Calculated properties

The etch step *ReO3 + *F → ReO3F(g) (the Re is an adatom, and takes F from the terrace) on Re(0001) whose terrace holds 3.8 F atoms per nm² (A = 1.05 nm² per surface cell) was studied in r2SCAN+rVV10 (remark: not checked against measurements), where its reaction energy including product desorption equals 3.62 eV, its reaction energy to the most stable adsorbed product state found equals 0.44 eV and its desorption energy of the gaseous product relative to its most stable adsorbed state found equals 3.18 eV.
Within r2SCAN+rVV10//rev-vdW-DF2, the surface reaction MoCl$_5$(ads) + B(ads) → MoCl$_4$(ads) + BCl(ads) on Mo(110) (remark: this method puts whole depositions too far uphill) is found to have a reaction energy relative to isolated adsorbed species, without coadsorbate interactions of -0.46 eV.
Within r2SCAN+rVV10, the reaction HfCp(NMe2)3 → Hf(C5H5)(NMe2)2* + NMe2* (HfCp(NMe2)3 = (cyclopentadienyl)tris(dimethylamido)hafnium) at a full inhibitor layer of trimethoxy(propyl)silane (bound by Si(nPr)(OMe)3 → SiC6H15O3* + ½ H2; 1.9 per nm²) on bare Ru(0001) slab (slab cell with a surface area of 1.57 nm²) (remark: not checked against measurements; a product has no bond to the surface, and might desorb; the inhibitors move aside, over an unknown barrier) is found to have a ΔE$_r$ for forming the adsorbed products from the non-interacting reactants of 1.26 eV.
Within ωB97M-V//r2SCAN+rVV10, the reaction O-H* + Hf(NEtMe)4 → O-Hf(NEtMe)3* + HNEtMe (first ligand exchange) on α-cristobalite SiO$_2$(101) with 4.9 Q3 silanols (single Si-OH) per nm² (lateral cell area of 1.63 nm²) (remark: not checked against measurements; other bonds change too) is found to have an energy of reaction between isolated reactants and isolated products of -2.80 eV, a pre-desorption reaction energy, from separated reactants to adsorbed products of -3.04 eV and an E$_{des}$ of the gaseous product of 0.24 eV.
Within rev-vdW-DF2, the reaction Al(CH3)(Cp)* → Al(Cp)* + CH3* on Al/Ir-terminated IrAl(110) (remark: this method puts whole depositions too far uphill) is found to have a reaction energy relative to isolated adsorbed species, without coadsorbate interactions of 0.50 eV.
MoI$_4$* dissociation to MoI$_3$* and I* on Mo/Si-terminated t-MoSi$_2$(110) was studied in RPBE//rev-vdW-DF2 (remark: this method puts whole depositions too far uphill), where its reaction energy relative to isolated adsorbed species, without coadsorbate interactions equals 0.15 eV.
the loss of one H atom from adsorbed CHC(O)CHC(C)O to the Rh(211) surface, leaving CC(O)CHC(C)O* and H* was studied in RPBE//rev-vdW-DF2 (remark: not checked against measurements), where its reaction energy relative to isolated adsorbed species, without coadsorbate interactions equals -0.63 eV.
Al(CH$_3$)ClI* -> Al(CH$_3$)I* + Cl* on γ-TiAl(110) with Al termination was studied in r2SCAN+rVV10//rev-vdW-DF2 (remark: this method puts whole depositions too far uphill; the slab's lower magnetic state isn't used), where its reaction energy relative to isolated adsorbed species, without coadsorbate interactions equals 0.19 eV.
Within optB88-vdW//rev-vdW-DF2, SiCl* → Cl* + Si* on the Si-terminated (110) surface of Mo$_5$Si$_3$ (remark: not checked against measurements) is found to have a reaction energy relative to isolated adsorbed species, without coadsorbate interactions of -0.09 eV.
Within r2SCAN+rVV10//rev-vdW-DF2, the reaction Al(EtCp)I2* → Al(EtCp)I* + I* on Al/Co-terminated CoAl(110) (remark: this method puts whole depositions too far uphill; a bond is so stretched that an adsorbate may be little more than its pieces; the slab's lower magnetic state isn't used) is found to have a reaction energy relative to isolated adsorbed species, without coadsorbate interactions of -0.09 eV.
Within rev-vdW-DF2//r2SCAN+rVV10, the reaction Cl* + SiH4 → H* + SiH3Cl on Cl-capped silicon (100)-(2×1) surface, one Cl on each atom of the dimers (slab cell with a surface area of 1.18 nm²) (remark: not checked against measurements; the gaseous product is hardly bound there) is found to have a ΔE$_r$ for forming the adsorbed products from the non-interacting reactants of 0.11 eV.
Within rev-vdW-DF2, the reaction AlH(CH$_3$)$_2$Cl* + Ti(CH$_3$)Cl$_2$* → Al(CH$_3$)$_2$Cl* + TiH(CH$_3$)Cl$_2$* on the Al-terminated Al$_3$Ti(110) surface (remark: this method puts whole depositions too far uphill; an adsorbate has partly split) is found to have a reaction energy relative to isolated adsorbed species, without coadsorbate interactions of -0.23 eV.
The reaction RuO4 → RuO3* + O* on bare Cu(111) slab (slab cell with a surface area of 0.88 nm²) was studied in rev-vdW-DF2//r2SCAN+rVV10 (remark: not checked against measurements), where its reaction energy to the adsorbed products relative to the separated reactants (annealed surface) equals -2.19 eV.
the dissociation of adsorbed CH$_2$N into adsorbed HCN and H on the N/Ti-terminated TiN(100) surface was studied in r2SCAN+rVV10//rev-vdW-DF2 (remark: not checked against measurements), where its reaction energy relative to isolated adsorbed species, without coadsorbate interactions equals 0.81 eV.
SiH$_2$F* → SiHF* + H* on the Si-terminated TaSi$_2$(10$\bar{1}$2) surface was studied in rev-vdW-DF2 (remark: not checked against measurements; the surface itself rearranges), where its reaction energy relative to isolated adsorbed species, without coadsorbate interactions equals -0.35 eV.
H transfer to the surface (Si$_3$H$_8$* → SiH$_3$SiHSiH$_3$* + H*) on the Si-terminated C54-TiSi$_2$(111) slab with a preadsorbed Si adlayer of 8.8 atoms nm⁻² (lateral cell area: 1.36 nm²) was studied in r2SCAN+rVV10//rev-vdW-DF2 (remark: not checked against measurements), where its reaction energy relative to isolated adsorbed species, without coadsorbate interactions equals -0.89 eV.
NiCl* + H* → Ni* + HCl* over the Al/Ni-terminated NiAl (110) surface was studied in rev-vdW-DF2 (remark: this method puts whole depositions too far uphill), where its reaction energy relative to isolated adsorbed species, without coadsorbate interactions equals 1.52 eV.
Within rev-vdW-DF2, the surface reaction CH$_3$CH$_2$OH(ads) + Cl(ads) → CH$_3$CH$_2$O(ads) + HCl(ads) on W(110) (remark: not checked against measurements) is found to have a reaction energy relative to isolated adsorbed species, without coadsorbate interactions of 0.85 eV.
Within optB88-vdW//rev-vdW-DF2, CH$_2$OH(ads) → HCHO(ads) + H(ads) on Al-terminated θ-phase CuAl$_2$(001) (remark: not checked against measurements) is found to have a reaction energy relative to isolated adsorbed species, without coadsorbate interactions of -1.18 eV.
Within rev-vdW-DF2, the loss of one H atom from adsorbed CH$_3$CN to the Ni(111) surface, leaving CH$_2$CN* and H* (remark: not checked against measurements) is found to have a reaction energy relative to isolated adsorbed species, without coadsorbate interactions of 0.36 eV.
Within optB88-vdW//rev-vdW-DF2, the reaction Al(C2H5)(acac)* → Al(acac)* + C2H5* on Al/Sc-terminated Al3Sc(111) (acac: acetylacetonate) (remark: this method puts whole depositions too far uphill) is found to have a reaction energy relative to isolated adsorbed species, without coadsorbate interactions of 0.51 eV.
TiI$_2$* → TiI* + I* on Si-terminated TiSi(210) (b < c < a) was studied in optB88-vdW//rev-vdW-DF2 (remark: this method puts whole depositions too far uphill), where its reaction energy relative to isolated adsorbed species, without coadsorbate interactions equals 0.98 eV.
Within r2SCAN+rVV10, the reaction [C6H5N]H* + MoO2Cl2 → [C6H5N]MoO2Cl* + HCl at a full inhibitor layer of aniline (bound by aniline → C6H6N* + ½ H2; 2.0 per nm²) on bare Co(0001) slab (slab cell with a surface area of 1.47 nm²) (remark: not checked against measurements) is found to have a ΔE$_r$ for forming the adsorbed products from the non-interacting reactants of -2.38 eV.
the CH$_3$C(CH$_2$)C(CH$_2$)CH$_2$* → CH$_2$C(CH$_2$)C(CH$_2$)CH$_2$* + H* step on ruthenium/silicon-terminated CsCl-type RuSi(110) was studied in optB88-vdW//rev-vdW-DF2 (remark: not checked against measurements), where its reaction energy relative to isolated adsorbed species, without coadsorbate interactions equals 0.54 eV.